Computed values

1. Ti3S in P4/nmm: DFT (PBEsol) density 4.63 g/cm³, energy above competing phases 236 meV/atom, states at Fermi level 1.15 per eV per atom
2. calcium peroxide in Immm, #71, spin polarization neglected: r2SCAN meta-GGA volume 13 Å³ per atom
3. Ca3TeO6 in P21/c: r2SCAN meta-GGA electron self-trapping energy 0.99 eV, depth of the self-trapped electron's level 2.52 eV, self-trapping energy of an electron on a metal or metalloid 0.99 eV
4. Ca1 O4 V2 in I4$_1$/amd, #141: HSE06 hybrid DFT calculated least direct gap 2.57 eV, density 4.08 g/cm³, energy above competing phases 58 meV/atom; vs measured: Ca1 O4 V2 (Pnma): optical gap = 0.07 eV (onset of optical conductivity, optical conductivity from reflectivity)
5. Fe1 O5 Re1 in C2/c, #15: r2SCAN+U+rVV10 magnetic moment 0.0 μB per atom
6. Rb1 S3 Sb1 in Pca2$_1$, #29: r2SCAN+rVV10 magnetic moment 0.0 μB per atom
7. TiSn4Ge3O12 in P-1: r2SCAN meta-GGA volume 16 Å³ per atom
8. Ba1 Ca11 Se10 Si4 in P2$_1$/m, #11, neutral Se vacancy, selenium chemical potential at its upper limit: r2SCAN meta-GGA formation energy 4.5 eV
9. B1 Ca1 Cl1 N2 Sr1 in R3m, #160: r2SCAN meta-GGA formation energy -1.7 eV per atom
10. BWO in Pca2$_1$, #29, Cl interstitial: the study of a defect (r2SCAN, against HSE06's band edges) defect's formation energy in mid-gap, under the growth that favours it 3.70 eV, mid-gap cost of interstitial Cl from its element 2.50 eV
11. AgBi4ReO10 in P-1, (-111) surface: r2SCAN meta-GGA surface energy 0.3 J/m²
12. Ge4 Mg1 Ni8 Zn11 in Cm, #8: r2SCAN+rVV10 formation energy -0.2 eV per atom
13. Br6 Na1 Rb2 Ru1 in I4/m, #87: r2SCAN+rVV10 (remark: the magnetic order is undecided) largest atomic moment 0.78 μB, magnetisation 0.00 T, lead of parallel spins over the best other order 0.0 meV per magnetic atom
14. Bi2 Mg1 S4 in Pnma, #62: r2SCAN meta-GGA calculated band gap 1.8 eV
15. Ga3 Li2 Ni2 in C2/m, #12: r2SCAN meta-GGA shear modulus 44 GPa, Young's modulus 115 GPa
16. Au1 O4 V1 in C2/c, #15: r2SCAN meta-GGA calculated least direct gap 1.30 eV
17. Lu7 N16 Zr8 in Cmcm, #63: r2SCAN meta-GGA volume 13 Å³ per atom
18. Ag1 F12 K1 V2 in R$\bar{3}$, #148: r2SCAN meta-GGA density 3.72 g/cm³, energy above competing phases 14 meV/atom, cohesive energy 4.27 eV/atom
19. Br1 Mg2 P3 in C2/c, #15: r2SCAN meta-GGA volume 23 Å³ per atom
20. Ru3Sn in Cmcm: DFT-LDA magnetic moment 0.0 μB per atom
21. Ge1 Te16 Zn15 in I$\bar{4}$3m, #217: r2SCAN meta-GGA electronic permittivity by r2SCAN 8.27
22. Ba3CaMgSi2N6 in Cc, gap: HSE06, wavelength: 589, thickness: 500: r2SCAN with independent particles and HSE06's gap spread of the onset of absorption between polarisations 0.20 eV, absorption coefficient at 589 nm 0.00 per μm, limiting solar efficiency of a film 500 nm thick 1.9 %, electronic permittivity by independent particles 5.02, Abbe number 14.9
23. HgIn4As4Se in R3m, (11-20) surface: r2SCAN+rVV10 surface energy 0.6 J/m²
24. O2 Rb1 Sc1 in Pna2$_1$, #33, (210)-oriented surface: r2SCAN meta-GGA (remark: may be polar) surface energy 1.0 J/m²